Computed values

Calculations on a C atom (in C2H3O2, which has no bond to the surface; bonded to 2 O and C) of reacted acetic acid (split into C2H3O2 (with no bond to the surface) and H (on N)) on AlN(101̄0) slab with each top Al terminated by a single NH₂ and each top N by a single H (adsorption density 1.08 nm⁻²) with r2SCAN+rVV10 (remark: other products may be lower) yield a minimum bond distance r_min(C–O) of 1.26 angstrom, a longest C–O bond length of 1.27 angstrom, a length of the C–C bond of 1.51 angstrom and a z − z(top heavy atom of the adsorbate-free surface) of 1.5 angstrom.